Simulation summary

We ran SevenNet-0+D3(BJ) (machine-learned potential) on Mo2O2BrCl7 (P1) (remark: doubtful) and found that its MoOCl4–MoOBr4 mixing energy (I4 endmembers as reference) is -1.684 meV atom⁻¹.